First-principles data

ferroelectric TaLiO$_3$, -1% axial strain in the [1$\bar{1}$00] direction
functional: GGA-PBEsol
remark: doubtful
hole effective mass m$_h$* harmonically averaged over directions: 2.467 mₑ

C$_8$H$_4$N$_2$S$_2$ [P2$_1$/c], under 4 GPa
functional: rVV10
hole effective mass m$_h$* harmonically averaged over directions: 1.890 mₑ

C$_4$H$_{12}$F$_4$O$_2$Se$_2$Sn$_2$ [P$\bar{1}$]
functional: r2SCAN+D3(BJ)-ATM
hole effective mass m$_h$* harmonically averaged over directions: 2.330 mₑ

In$_2$Ag$_2$STe$_3$ [C2], under 6 GPa
functional: GGA-PBEsol
remark: doubtful
hole effective mass m$_h$* harmonically averaged over directions: 0.403 mₑ

TiZnN$_2$ [P3m1]
functional: r2SCAN+rVV10
hole effective mass m$_h$* harmonically averaged over directions: 0.426 mₑ

CH3Cl [P21/c]
functional: HSE06+D3(BJ)
remark: doubtful: the cells may differ in a second way, such as a distortion that only some of them made, so their differences needn't come from the stated change
hole effective mass m$_h$* harmonically averaged over directions: 3.582 mₑ

X2-Y$_2$SiO$_5$, under biaxial strain of -1% in the (001) plane
functional: GGA-PBEsol
remark: doubtful
hole effective mass m$_h$* harmonically averaged over directions: 1.984 mₑ

XeC$_2$O$_4$F$_2$ [C2/m]
functional: r2SCAN+D3(BJ)
remark: doubtful
hole effective mass m$_h$* harmonically averaged over directions: 4.257 mₑ